Simulation summary

| Compound | Theory | Remark | Result |
|---|---|---|---|
| amorphous Se-S-As-Te (31 at.% S, 19 at.% As and 13 at.% Te, balance Se) | r²SCAN with HSE06's shift | a learned potential made the glass; this method failed a lab check: Tauc gap, between like materials | calculated band gap energy by the Tauc method 1.23 eV |
| amorphous hafnium strontium aluminum barium oxide (Sr/(Hf+Sr+Al+Ba) = 0.22, Al/(Hf+Sr+Al+Ba) = 0.2, Ba/(Hf+Sr+Al+Ba) = 0.1) | r²SCAN with HSE06's shift | a learned potential made the glass | calculated band gap energy by the Tauc method 5.51 eV; refractive index n at λ = 633 nm 1.877 |